{"formula": "HfZr2PtTe8", "sg": "P2/m, #10", "xc": "SCAN+rVV10", "computed band gap E_g [eV]": 0.0}
{"formula": "Ca2Pd3AgSn4", "sg": "P-4m2", "xc": "TM", "computed band gap E_g [eV]": 0.0}